Formula & Symmetry & Case & Theory & Remark & Result \\
\hline
TlYTe$_{2}$(10$\bar{1}$4) surface & R$\bar{3}$m & outermost layer Te, subsurface TlY, from the bulk band edges & HSE06 & - & electron affinity (EA) 3.1 eV \\
Ba$_{2}$AgAu$_{3}$Zn$_{4}$(100) surface & P$\bar{4}$m2 & outermost layer BaAu$_{2}$Zn$_{2}$, subsurface BaAgAuZn$_{2}$ & r2SCAN & - & electron work function 3.3 eV \\
YSc$_{2}$Te$_{4}$(100) surface & C2/m & outermost layer a half layer of Y, subsurface Te & r2SCAN+rVV10 & - & perpendicular relaxation of the outermost yttrium atoms away from the slab's central plane -0.41 Å \\
Sr$_{7}$GeN$_{6}$ & Pbcn & Cr atom occupying a Ge lattice site & r2SCAN with HSE06 band edges & further charges may be stable & E$_{ZPL}$ (hole capture, initial charge +1) 1.37 eV; lattice relaxation energy for hole capture by the +1 charge state 0.36 eV; mean energy of the phonons coupled to hole capture by a centre of charge +1 75 meV; Huang–Rhys factor (lower bound) for hole capture in the +1 charge state 4.7; crossing-point barrier for nonradiative multiphonon hole capture by the center in charge state +1 0.72 eV; PL band maximum ħω_max for radiative capture of a VBM hole in charge state +1 1.01 eV \\